First-principles data

1. AgZn<sub>6</sub>Zr<sub>2</sub> [P6/mmm]: HSE06 hybrid DFT (remark: doubtful: it includes the strain energy of another functional's geometry) formation energy -0.19 eV/atom
2. In3As2 [P-3m1]: MACE-MPA-0 (machine-learned potential) (remark: doubtful: it relaxed to a cell whose proportions differ from the given one's by over 8%; without LO-TO splitting) highest Γ-point phonon frequency 147 cm-1
3. Co<sub>2</sub>RuW [I-4m2]: PET-OMat-S (machine-learned potential) G<sub>H</sub> 126.5 GPa, E<sub>VRH</sub> 323.6 GPa, elastic constant C<sub>11</sub> 348.0 GPa, elastic constant C<sub>12</sub> 178.7 GPa, elastic constant C<sub>13</sub> 194.8 GPa, elastic constant C<sub>33</sub> 366.5 GPa
4. HgAsAlSeTe3 [P1, No. 1]: rev-vdW-DF2 wavenumber of the lowest-lying optical phonon at the Brillouin zone centre (negative if imaginary) 38.26 cm-1
5. carbon dioxide (CO<sub>2</sub>) [C2]: GGA-PBEsol formation energy -0.98 eV/atom
6. Te<sub>4</sub>TiZr [P2/m], ε_[001] = -3%, uniaxial: rVV10 mean atomic volume 29.2 Å³ per atom
7. HfTiCu [I4mm], -1.5% uniaxial strain along [100]: PET-OMat-S (machine-learned potential) wavenumber of the lowest-lying optical phonon at the Brillouin zone centre (negative if imaginary) 133.8 cm-1
8. AsLaNi [I4<sub>1</sub>md]: MS-PBEl mean atomic volume 20.3 Å³ per atom
9. Cu<sub>2</sub>InSn<sub>4</sub> [R-3m], biaxially strained by -1% in the (11-20) plane: r2SCAN meta-GGA lattice parameter c 27.62 Å, density ρ 7.471 g/cc, mean nearest-neighbour (NN) spacing 2.737 Å, d<sub>min</sub>(In–first shell) 2.761 Å, distance from In to its farthest first-shell neighbor 3.105 Å, strain component in the direction normal to (11-20) 1.117 %
10. Al<sub>7</sub>Ni [C2/m]: PET-OMat-S (machine-learned potential) formation energy -0.10 eV/atom
11. MgSiSb2 [I-42d]: r2SCAN meta-GGA elastic constant C<sub>33</sub> 60.49 GPa, elastic constant C<sub>44</sub> 32.09 GPa, ν<sub>H</sub> 0.297, longitudinal wave speed c<sub>L</sub> in a polycrystal 4.423 km/s, v<sub>t</sub> (polycrystal) 2.377 km/s, Debye temperature derived from elastic moduli 253.5 K
12. MnRu2Al [R-3m]: PBEsol+SOC electronic DOS in a window of about ±0.4 eV centered on the Fermi energy 0.489 states/eV per atom, largest atomic spin magnetic moment 2.503 Bohr magnetons, max. abs. orbital moment on a single atom 0.023 Bohr magnetons